[r²SCAN] orthorhombic La₃RhPd₂InSn₂ (space group Amm2): nearest-neighbour Rh–Sn distance = 2.78 Å, nearest-neighbour Rh–In distance = 2.88 Å, nearest-neighbour Pd–Sn distance = 2.93 Å, nearest-neighbour La–Rh distance = 3.01 Å, nearest-neighbour La–Pd distance = 3.13 Å
[r²SCAN] rhombohedral ScHf₂NbCo₈ (space group R3m): Sc 3d PDOS at E_F (states/eV/Sc atom) = 0.33, Hf 5d PDOS at E_F (states/eV/Hf atom) = 0.54, Nb 4d PDOS at E_F (states/eV/Nb atom) = 1.64, Co 3d PDOS at E_F (states/eV/Co atom) = 0.54
[r²SCAN] orthorhombic Mg₅MnPt₆ (space group Immm): bulk elastic modulus = 143 GPa
[HSE] CuSeF (space group P2/m): largest magnitude of the magnetisation integrated over one Cu-centred atomic sphere = 0.55 Bohr magnetons
[HSE] monoclinic Sr₂V(PO₄)₃ (space group C2/c): calculated E_gap = 2.18 eV
[r²SCAN] orthorhombic LaCe₂Pd₂Cu₂Si₄ (space group Immm): electron occupation of the 3p subshell per silicon atom = 3.1, band center ε_3p − E_F of occupied Si states = -2.71 eV
[r²SCAN] hexagonal NdCuIn (space group P-62m): bulk elastic modulus = 75 GPa
[r²SCAN] orthorhombic LaPO (space group Cmcm): stiffness coefficient c11 = 157 GPa, stiffness coefficient c12 = 60.0 GPa, stiffness coefficient c13 = 55.8 GPa, stiffness coefficient c22 = 111 GPa, stiffness coefficient c23 = 41.2 GPa, stiffness coefficient c33 = 150 GPa
[r²SCAN] tetragonal Sc₂ZnSn₂ (space group P4/mbm): bulk resistivity times mean free path along the axis where the product is largest = 34.5 ×10⁻¹⁶ Ω m²
[HSE] C18H8Ag3N3O3 (space group C2/c): calculated E_g^dir = 2.98 eV, calculated band gap with SOC = 2.88 eV
[r²SCAN] tetragonal Ce₂NiN₂ (space group I4/mmm): mean Bader atomic volume of cerium = 18.0 Å^3, mean Bader atomic volume of nickel = 16.1 Å^3, mean Bader atomic volume of nitrogen = 12.4 Å^3
[r²SCAN] Ag2BiV3S6 (space group P-62m): mean Bader atomic volume of silver = 21.5 Å^3, mean Bader atomic volume of bismuth = 28.6 Å^3, mean Bader atomic volume of vanadium = 9.0 Å^3, mean Bader atomic volume of sulfur = 20.1 Å^3